Calculated properties

With PBEsol, we obtain for YNaOS (space group Pmm2) a mean electron mass of 0.44 m_e.
With optB88-vdW, we obtain for PdLiSi2 (space group Cmcm) a computed band gap of 0.00 eV.